{"formula": "monoclinic AlGaO3", "sg": "C2/m", "xc": "r2SCAN", "remark": "doubtful: it includes the strain energy of another functional's geometry", "mixing energy relative to Al2O3 and Ga2O3 in the C2/m structure [meV atom⁻¹]": -4.430}